Computed values

Calculations on Cl loss from SiH₃Cl* to give SiH₃* and Cl* on the Si-terminated (112) facet of tetragonal-phase MoSi₂ already carrying 5.6 I adatoms per nm² (periodic surface cell of 1.24 square nanometres) with harmonic transition-state theory on r²SCAN+rVV10//rev-vdW-DF2 (remark: the same calculation in rev-vdW-DF2 missed its lab check on clean surfaces' barriers; the barrier may be too high, as the path starts above the reactants' lowest state; the surface itself rearranges; the layer rearranges into a higher form than its reference, and a lower one may exist; the search may have missed a lower arrangement of the layer) yield a log10 of the reactive sticking coefficient at 300 °C, neglecting site blocking by the layer of -15.7.
Calculations on the elementary step Cu(dmap)2* → Cu(CH₃N(CH₃)CH₂C(CH₃)O)(dmap)* + H* over Al-terminated θ-phase CuAl₂(001) carrying 2.7 CH₃CH(CH₂)CH₃ nm⁻² (1.83 nm² cell, dmap: 1-dimethylamino-2-propoxide) with harmonic transition-state theory on RPBE//rev-vdW-DF2 (remark: the surface itself rearranges; the search may have missed a lower arrangement of the layer; any barrier to entering the layer is left out; may be too fast, as any rise to the separated fragments isn't counted) yield a log10 of the reactive sticking coefficient at 300 °C, neglecting site blocking by the layer of -18.6.
Calculations on Ni(iPr-amd)2* → Ni(CH₃CH(CH₂)NC(CH₃)NCH(CH₃)CH₃)(iPr-amd)* + H* on Al/Ni-terminated NiAl(110) precovered with 1.8 CH₃CH(CH₂)CH₃ per 100 Å² (1.64 nm² cell, iPr-amd: N,N'-diisopropylacetamidinate) with harmonic transition-state theory on rev-vdW-DF2 (remark: this method missed its lab check on clean surfaces' barriers; any barrier to entering the layer is left out; may be too fast, as any rise to the separated fragments isn't counted) yield a log10 of the reactive sticking coefficient at 300 °C, neglecting site blocking by the layer of -3.4.
With harmonic transition-state theory on r²SCAN+rVV10//rev-vdW-DF2, we obtain for the elementary step HCOOH* → HCOO* + H* on Cl-covered Mo(321) with 7.2 preadsorbed Cl atoms per nm² (periodic surface cell of 1.11 square nanometres) (remark: the same calculation in rev-vdW-DF2 missed its lab check on clean surfaces' barriers; any barrier to entering the layer is left out) a log10 of the reactive sticking coefficient at 300 °C, neglecting site blocking by the layer of 0.0.
Calculations on the reaction NiCp2* → Ni(Cp)* + (Cp)* on Ni/Si-terminated NiSi(111) precovered with 1.3 (Cp) per nm² (periodic surface cell of 1.54 square nanometres) with harmonic transition-state theory on RPBE//rev-vdW-DF2 (remark: any barrier to entering the layer is left out; the saddle is mainly another motion than the bond's breaking; may be too fast, as any rise to the separated fragments isn't counted) yield a log10 of the reactive sticking coefficient at 300 °C, neglecting site blocking by the layer of -12.7.
Calculations on the reaction CoCp(CO)2* → Co(cyclo[CCHCHCHCH])(CO)2* + H* on Co/Si-terminated CoSi(100) precovered with 5.1 I per nm² (periodic surface cell of 1.56 square nanometres) with harmonic transition-state theory on RPBE//rev-vdW-DF2 (remark: the barrier may be too high, as the path starts above the reactants' lowest state; may be too fast, as any rise to the separated fragments isn't counted) yield a log10 of the reactive sticking coefficient at 300 °C, neglecting site blocking by the layer of -30.9.
Calculations on the reaction HCOOH* → HCOO* + H* on Ir(111) precovered with 1.9 (Cp) per nm² (1.61 nm² cell) with harmonic transition-state theory on optB88-vdW//rev-vdW-DF2 (remark: the same calculation in rev-vdW-DF2 missed its lab check on clean surfaces' barriers; the layer has a lower arrangement that the search missed; any barrier to entering the layer is left out) yield a log10 of the reactive sticking coefficient at 300 °C, neglecting site blocking by the layer of 0.0.
Calculations on H loss from SiH₃N(CH₃)₂* to give SiH₂N(CH₃)₂* and H* on the Si-terminated (112) facet of tetragonal-phase WSi₂ already carrying 18.5 W adatoms per nm² (periodic surface cell of 1.24 square nanometres) with harmonic transition-state theory on RPBE//rev-vdW-DF2 (remark: the saddle has no imaginary mode on a rigid slab; the layer is metastable; may be too fast, as any rise to the separated fragments isn't counted) yield a log10 of the reaction probability per incident gas molecule at 300 °C of 0.0.
With harmonic transition-state theory on RPBE//rev-vdW-DF2, we obtain for *AlH(CH₃)₂ decomposition to *AlH(CH₃) + *CH₃ over the Al-terminated (110) facet of Al₃Ti already covered by 8.6 Br adatoms per nm² (periodic surface cell of 1.4 square nanometres) (remark: the layer has a lower arrangement that the search missed; the barrier may be far too high, as the path may not begin at the reactant's lowest pose; the surface itself rearranges; counts from the reactant's rearranged layer; may include a further rebuilding of the surface; only an estimate, as no saddle converged) a log10 of the reactive sticking coefficient at 300 °C, neglecting site blocking by the layer of -23.1.
Calculations on the surface reaction NbI₅_ad → NbI₄_ad + I_ad on Si-terminated NbSi₂(101̄2) in the presence of 7.8 coadsorbed Cl per nm² (periodic surface cell of 1.53 square nanometres) with harmonic transition-state theory on rev-vdW-DF2 (remark: this method missed its lab check on clean surfaces' barriers; the layer has a lower arrangement that the search missed; the surface itself rearranges; counts from the reactant's rearranged layer; the top may be too high, as its layer is in a higher form than the reactant's; any barrier to entering the layer is left out; no saddle, as the path falls straight to the products; may be too fast, as any rise to the separated fragments isn't counted) yield a log10 of the reactive sticking coefficient at 300 °C, neglecting site blocking by the layer of -1.5.
With harmonic transition-state theory on RPBE//rev-vdW-DF2, we obtain for the reaction SiH3CH3* → SiH2CH3* + H* on Si-terminated CoSi2(111) precovered with 2.7 Me-amd per nm² (1.49 nm² cell, Me-amd: N,N'-dimethylacetamidinate) (remark: the layer has a lower arrangement that the search missed; counts from the reactant's rearranged layer; the top may be too high, as its layer is in a higher form than the reactant's) a log10 of the reactive sticking coefficient at 300 °C, neglecting site blocking by the layer of -19.9.
With harmonic transition-state theory on r²SCAN+rVV10//rev-vdW-DF2, we obtain for the surface reaction CH₃CH₂OH(ads) → CH₃CH₂O(ads) + H(ads) on Rh(111) precovered with 1.9 ethylcyclopentadienyl groups per nm² (periodic surface cell of 1.57 square nanometres) (remark: the same calculation in rev-vdW-DF2 missed its lab check on clean surfaces' barriers; any barrier to entering the layer is left out; the slab's lower magnetic state isn't used) a log10 of the reactive sticking coefficient at 300 °C, neglecting site blocking by the layer of -2.0.
Calculations on HCOOH* dissociation into HCO* and OH* on Ru(101̄5) with 8.9 preadsorbed CO per nm² (periodic surface cell of 1.35 square nanometres) with harmonic transition-state theory on rev-vdW-DF2 (remark: this method missed its lab check on clean surfaces' barriers; the barrier may be too high, as the path starts above the reactants' lowest state; the layer rearranges into a higher form than its reference, and a lower one may exist; the search may have missed a lower arrangement of the layer; any barrier to entering the layer is left out) yield a log10 of the reactive sticking coefficient at 300 °C, neglecting site blocking by the layer of -6.6.
With harmonic transition-state theory on optB88-vdW//rev-vdW-DF2, we obtain for the reaction SiHCl3* → SiHCl2* + Cl* on Si-terminated Mo3Si(110) precovered with 14.8 F per nm² (1.35 nm² cell) (remark: the same calculation in rev-vdW-DF2 missed its lab check on clean surfaces' barriers; the layer has a lower arrangement that the search missed; the barrier may be too high, as the path starts above the reactants' lowest state; the surface itself rearranges; counts from the reactant's rearranged layer; the top may be too high, as its layer is in a higher form than the reactant's; may include a further rebuilding of the surface; a lower path may have been missed) a log10 of the reactive sticking coefficient at 300 °C, neglecting site blocking by the layer of -33.5.
With harmonic transition-state theory on r²SCAN+rVV10//rev-vdW-DF2, we obtain for the reaction Al(CH₃CH(CH₂)CH₃)2(EtCp)* → Al(CH₃CH(CH₂)CH₃)(EtCp)* + CH₃CH(CH₂)CH₃* on Al/Ru-terminated RuAl(110) (remark: the same calculation in rev-vdW-DF2 missed its lab check on barriers; the slab's lower magnetic state isn't used) a log10 of the reaction probability per incident gas molecule at 300 °C of 0.0.
Calculations on the surface reaction SiHCl₃* → SiHCl₂* + Cl* on silicon-terminated TaSi₂(101̄2) precovered with 7.9 CH₃/nm² (periodic surface cell of 1.53 square nanometres) with harmonic transition-state theory on r²SCAN+rVV10//rev-vdW-DF2 (remark: the same calculation in rev-vdW-DF2 missed its lab check on clean surfaces' barriers; the layer has a lower arrangement that the search missed; the barrier may be too high, as the path starts above the reactants' lowest state; the surface itself rearranges; the layer rearranges into a higher form than its reference, and a lower one may exist; the barrier may be too low, as DFT didn't follow the whole path) yield a log10 of the reactive sticking coefficient at 300 °C, neglecting site blocking by the layer of -17.8.